{"formula": "rock-salt aluminium nitride", "case": "pressure: 10 GPa", "xc": "LDA (VWN)", "remark": "doubtful: it includes the strain energy of another functional's geometry", "H − HWZ [meV per atom]": -30.90}